SbAsS₂I₂ in P2₁/m, no. 11, superlattice with 4/4 periodicity by r²SCAN+D3(BJ) -> mean nearest-neighbour (NN) distance of antimony for a coordination number of 3 2.612 Å, mean nearest-neighbour (NN) distance of arsenic for a coordination number of 3 2.470 Å